## In2AlP2As in P3m1, +1.6% biaxial strain in the (0001) plane
HSE06 results
mean atomic volume: 25.3 Å^3/atom